InGaZnO$_{4}$ quenched into the amorphous state at 270 K ps⁻¹, O atom (bonded to 1 In, 1 Ga and 1 Zn; 2.66 Å from the defect) at interstitial H (charge +1; as a hydroxyl; nearest metals Zn at 2.3 Å, In at 2.5 Å, Zn at 2.8 Å, In at 2.9 Å and Zn at 3.1 Å)
functional: LAK on r2SCAN geometries
remark: such values missed their lab check; a learned potential made the glass
¹⁷O NMR quadrupolar coupling parameter C_Q: 5.07 MHz